Simulation summary

Q: What does PBE give for CrZr2B2 [P4/mbm, #127] (+2% (001) biaxial strain) (remark: not the ground state)?
A: The ε_⊥ (normal to the (001) plane) is -1.214 %.

Q: What does GLLB-SC give for Ti3Sr2BaO9 [P4/mmm, #123] (-1.6% (001) biaxial strain)?
A: The theoretical minimum direct energy gap is 4.074 eV.